Calculated properties

DFT-HSE06 gives a P dopant on a Se site in sphalerite zinc selenide a distance from the P atom to its nearest neighbour, Zn (charge 0) of 2.32 Å and a displacement of the P atom from the lattice site (charge 0) of 0.06 Å.